Calculated properties

rev-vdW-DF2//r²SCAN+rVV10 run on clean InAs(110), reaction GaCl(g) → GaCl* (adsorption of a growth species), 1.57 nm² cell (remark: not checked against measurements) finished: adsorption energy E_ads (negative if bound) = -1.12 eV
BEEF-vdW on rescaled rev-vdW-DF2 geometries run on P(ads) on the Si-terminated (021) face of ZrSi2, with c < a < b, 1.6 phosphorus atoms per square nanometre, most stable binding site (remark: the same calculation in rev-vdW-DF2 missed its lab check on pure metals) finished: adsorption energy of P relative to gas-phase PH3 − 3/2 H2 (negative = exothermic) = -1.40 eV
r²SCAN+rVV10 run on one CO molecule on free-standing monolayer 1H-MoS2 with a vacancy of one Mo and all its six S neighbours (remark: r2SCAN+rVV10 missed its lab check on the few such cases measured; the molecule can also react with the sheet) finished: energy of the physisorbed state relative to the separated adsorbate and surface = -0.157 eV
BEEF-vdW on rescaled rev-vdW-DF2 geometries run on N_ad on the (100) face of Mo, N at 1.3 at./nm², strongest binding site (remark: the same calculation in rev-vdW-DF2 missed its lab check on pure metals; run without spin, though it may be magnetic) finished: adsorption energy of N relative to gas-phase NH3 − 3/2 H2 (negative = exothermic) = -1.34 eV
RPBE on rescaled rev-vdW-DF2 geometries run on atomic C on the ferromagnetically ordered Ni(111) surface, C at 2.1 at./nm², strongest binding site (remark: the same calculation in rev-vdW-DF2 missed its lab check on pure metals) finished: adsorption energy of carbon with respect to gaseous CH4 less 2 H2 (negative values are exothermic) = 2.36 eV
RPBE on rescaled rev-vdW-DF2 geometries run on atomic O on the Mo/Si-terminated tetragonal MoSi2(110) surface, 1.9 O atoms/nm², most stable site (remark: the same calculation in rev-vdW-DF2 missed its lab check on pure metals) finished: reaction energy for H2O(g) → O(ads) + H2(g) (negative if exothermic) = -0.65 eV
r²SCAN+rVV10 on rescaled rev-vdW-DF2 geometries run on atomic H on the TiN(100) surface, H at 1.4 at./nm², strongest binding site (remark: the same calculation in rev-vdW-DF2 missed its lab check on pure metals; run without spin, though it may be magnetic) finished: chemisorption energy of hydrogen (reference: 0.5 H2 gas, exothermic negative) = 0.14 eV
BEEF-vdW on rescaled rev-vdW-DF2 geometries run on atomic C on the Ni-terminated δ-Ni2Si(100) surface, cell convention b < a < c, C, 1.9 nm⁻², minimum-energy site (remark: the same calculation in rev-vdW-DF2 missed its lab check on pure metals; the clean slab may be magnetic) finished: adsorption energy of carbon with respect to gaseous CH4 less 2 H2 (negative values are exothermic) = 2.63 eV